Calculated properties

gas-phase dissociative electron attachment e⁻ + n-C3F7OCF=CF2 → CF2OCFCF2⁻ + C2F5, parent molecule: perfluoro(propyl vinyl ether) by PBE0-D3(BJ)//ωB97X-D3(BJ) (remark: not checked against measurements) -> 0 K thermochemical limit for the reaction 1.66 eV
AsH3 adsorbed on bare bixbyite Y2O3(111), coverage 0.52 per nm², reacted: split into AsH2 (on Y) and H (on O), 1 As-H bond opened by RPBE-D3//r2SCAN+rVV10 (remark: not checked against measurements; other products may be lower) -> reactive chemisorption energy, gas-phase reference (negative = exothermic) -1.55 eV
HfCl<sub>4</sub> adsorbed on the hydrogen-terminated Si<sub>0.5</sub>Ge<sub>0.5</sub>(100) surface with a (2×1) dimer reconstruction and a single H on each dimer atom, molecular adsorption, coverage 0.82 nm⁻² by r2SCAN+rVV10 (remark: one random arrangement of the alloy) -> shortest bond from adsorbate Hf to surface H 2.31 Å, largest change in Hf-Cl bond length on adsorption 0.024 Å
a-SiO<sub>2</sub> with an OH site density of 4.1 sites/nm², reaction Ru(PhEt)(Et-chd) → Ru(PhEt)* + Et-chd (Ru(PhEt)(Et-chd) = (1-ethyl-1,4-cyclohexadiene)(ethylbenzene)ruthenium) at a full inhibitor layer of (dimethylamino)trimethylsilane (bound by SiMe3(NMe2) + H* → SiC3H9* + C2H7N; 2.8 per nm²), less one molecule per cell,, 1.45 nm² surface unit cell, gas-phase pressure of 10 Pa by transition-state theory on HSE06-D3(BJ)//r2SCAN+rVV10 (remark: not checked against measurements; from a constrained structure, not a true saddle; one patch of a glass that a learned potential made; the constraint may raise the top; the slab has a lower form; the top is only rough; with estimated vibrations) -> log k (base 10, k in s⁻¹) for the surface reaction from the adsorbed state at 250 °C -16.5
Sm-doped tetragonal (P42/nmc) Hf<sub>0.5</sub>Zr<sub>0.5</sub>O<sub>2</sub> with Sm on 12.5% of cation sites and compensating vacancies on 3.12% of O sites, 0 GPa, Hf<sub>14</sub>Zr<sub>14</sub>Sm<sub>4</sub>O<sub>62</sub> quasirandom supercell, single configuration by DFT-r2SCAN (remark: not checked against measurements; the tetragonal cell is distorted, and is tetragonal only on average; nearer to cubic than to tetragonal) -> orientationally averaged ε<sub>∞</sub> 4.82
surface reaction SiH<sub>2</sub>OCH(CH<sub>3</sub>)<sub>2</sub>_ads → CH<sub>3</sub>CH(CH<sub>3</sub>)O_ads + SiH<sub>2</sub>_ads on C54 TiSi<sub>2</sub>(111), Si termination by harmonic transition-state theory on rev-vdW-DF2 (remark: this method missed its lab check on barriers) -> log10(k<sub>1</sub>/s⁻¹), forward step, T = 200 °C 9.6, log10(k<sub>1</sub>/s⁻¹), forward step, T = 300 °C 10.2, log10(k<sub>1</sub>/s⁻¹), forward step, T = 400 °C 10.7, log10 of the reverse rate constant in s⁻¹ at 300 °C, per site at unit coverages 11.2
amorphous AlOF, reaction Al* + 3 F* + 2 Al(CH3)3(g) → Al vacancy + 3 AlF(CH3)2(g) at a top Al atom (originally bonded to 4 F and 2 O), in a rebuilt form of the surface, 1.39 nm² cell by RPBE//r2SCAN+rVV10 (remark: r2SCAN+rVV10 missed its lab check on which materials etch; one site of one small amorphous model) -> net reaction energy per atom removed 2.47 eV
gas-phase dissociative electron attachment e⁻ + Si(iPr)F2 → Si(iPr)F + F⁻ by r2SCAN-D4//ωB97X-D3(BJ) (remark: not checked against measurements) -> 0 K thermochemical limit for the reaction 2.22 eV
amorphous Si<sub>3</sub>N<sub>4</sub> with 4.3 NH<sub>2</sub> and 4.3 NH per 100 Å² of surface, reaction RuO4 → RuO4* (in which the surface's Si-N bond parts) at a full inhibitor layer of butanoic acid (bound by nPrCOOH + NH2* → C4H7O2* + NH3; 4.3 per nm²), 1.16 nm² surface unit cell, gas-phase pressure of 10 Pa by transition-state theory on optB88-vdW//r2SCAN+rVV10 (remark: not checked against measurements; from a constrained structure, not a true saddle; its edge-sharing tetrahedra may be unusually reactive; its electronic state is in doubt; one patch of a glass that a learned potential made; the final products' energy is unknown; the slab has a lower form; with estimated vibrations) -> log₁₀ of the net reaction rate per surface site (s⁻¹) at 150 °C, side reactions ignored -55.8, log₁₀ of the net reaction rate per surface site (s⁻¹) at 250 °C, side reactions ignored -45.0, log₁₀ of the net reaction rate per surface site (s⁻¹) at 350 °C, side reactions ignored -37.6
polar orthorhombic Hf<sub>0.5</sub>Zr<sub>0.5</sub>O<sub>2</sub> whose cation sites are 6.25% Gd and 6.25% Sc, with 3.12% of the O sites vacant to compensate, at zero stress, single quasirandom Hf<sub>14</sub>Zr<sub>14</sub>Gd<sub>2</sub>Sc<sub>2</sub>O<sub>62</sub> supercell without domain walls, tensor axes: 1 long axis, 3 along P (P = 0 in fluorite) by DFT-r2SCAN (remark: not checked against measurements; the polar phase is strongly distorted; functionals disagree widely) -> e33 piezoelectric coefficient -0.03 C/m²
interstitial H in amorphous In-Ga-Zn oxide (In:Ga:Zn = 5:1:6), 162-atom sample no. 7 by r2SCAN + transition-state theory (remark: a learned potential made the glass; the activation energy is too high, to judge by measurements) -> Arrhenius activation energy of the defect diffusivity (q = +1, 100–400 °C) 1.08 eV, log10 of the pre-exponential factor of the diffusion coefficient in cm²/s, q = +1, from 100 to 400 °C -1.5
gas-phase dissociation YCl2(SMe) → YCl(SMe) + Cl by ωB97M-V//ωB97X-D3(BJ) (remark: not checked against measurements) -> bond dissociation energy at 0 K 5.44 eV